Formula	Symmetry	Case	Method	Result
KCN	Pmmn	(010) surface, ending in KCN over KCN, from the bulk band edges	hybrid DFT (HSE06)	electron affinity 0.40 eV
hexagonal Y$_{5}$Ge$_{3}$C	#193	(10$\bar{1}$2) surface plane, Ge-terminated, with Y beneath	DFT (r2SCAN)	work function 3.55 eV
monoclinic Ba$_{2}$GeTe$_{2}$Se$_{2}$	#11	(1 0 $\bar{4}$) surface plane, terminated by Ba$_{0.5}$Te$_{0.5}$ (out of Ba$_{2}$GeTe$_{2}$Se$_{2}$), with half a plane of Ba$_{2}$GeTe$_{2}$Se$_{2}$, Ba$_{1.5}$GeTe$_{1.5}$Se$_{2}$ (out of Ba$_{2}$GeTe$_{2}$Se$_{2}$) and Ba$_{2}$GeTe$_{2}$Se$_{2}$ beneath	r2SCAN+rVV10	tensile surface stress averaged over directions 0.2 N/m
monoclinic Mg$_{6}$Se$_{5}$S	#12	Mg-site Al (Al$_{Mg}$), site multiplicity 4, Wyckoff letter i, coordinates 0.26, 0, 0.75	r2SCAN with HSE06 band edges	transition level above valence band (+1/0) 2.63 eV; transition level below conduction band (+1/0) 0.15 eV; transition level above valence band (0/-1) 2.72 eV; transition level below conduction band (0/-1) 0.06 eV